DFT results

Within TASK, TiSnO4 (I41md) is found to have an excess of the minimum direct energy gap over Eg (DFT, TASK functional) of 0.00 eV.
Within r²SCAN, LiTiS2 (P63/mmc) is found to have a magnetization M of 0.00 μ_B/atom.
Cs2CdTiMo4O16 (P-1) was studied in r²SCAN, where its cell volume per atom equals 19.5 Å³ per atom.
(BF3)(CF4)2(ClO2F) (P1, #1) was studied in r2SCAN+rVV10, where its compression modulus equals 9 GPa.
Within G0W0 from r2SCAN, with spin-orbit coupling where it matters, at 300 K, CdP2 (I4_122, #98) is found to have a DOS mass of holes mdh from G0W0 quasiparticle bands of 0.97 m_0.
Within r²SCAN, HfSe (P-6m2, #187) is found to have an RMS Fermi velocity vF,rms of 3.34 10⁵ m/s, a Drude plasma frequency for E ∥ a of 0.88 eV, a b-axis plasma frequency of 0.88 eV and a plasma frequency ωp along c of 1.18 eV.
Within GGA-PBEsol, Ba2CeGeO6 (Fm-3m, #225) is found to have a compression modulus of 150 GPa.
Within an independent-particle absorption spectrum (r2SCAN, shifted to HSE06's gap), rock-salt RbH is found to have a computed optical absorption edge minus bandgap of 0.00 eV, a birefringence (λ = 589 nm) of 0.000 and an index of refraction at 589 nm of 1.65.
Sr3Ti2O6 (Imm2, #44) (double counting: following, bands: r2scan, kelvin: 600, wavelength: 633) was studied in r2SCAN+DMFT at 600 K with no U on the anions, paramagnetic, from the conductivity under 0.5 eV, where its DMFT plasma energy from the partial conductivity sum rule with a cutoff of 0.5 eV equals 2.12 eV.
Sc3S4 (C2/m, #12) was studied in r²SCAN, where its magnetization M equals 0.00 μ_B/atom.
Within r2SCAN+rVV10, the (110) surface of InAl2Sb3 (Cmc21) is found to have a specific surface energy of 0.60 J/m2.
RaSrCu4O8 (Cmmm, #65) was studied in HSE, where its ΔHf equals -1.20 eV per atom.
zavaritskite (BiOF) (P4/nmm) was studied in r2SCAN, of the electrons alone, at long wavelengths, where its birefringence Δn equals 0.198 and its index of refraction (n) equals 2.142. Experiment gives it a refractive index of 2.213 (zavaritskite, at 589 nm).
Within HSE, CoFeAu2O4 (P2/m, #10) (temperature: 300) is found to have a relative weight of the four-phonon channel in the scattering of phonons that carry heat, from HSE06-based Boltzmann transport at 300 K of 13.5 % and a phonon MFP at 50% of cumulative κL at 300 K from the HSE06 Boltzmann transport equation of 70.6 nm.
Within r²SCAN, LiBe2AlS4 (Pc, #7) is found to have a compression modulus of 73 GPa.
Na3MgHgSbO6 (C2, #5) was studied in HSE, where its computed minimum vertical gap between the valence and conduction bands equals 2.89 eV.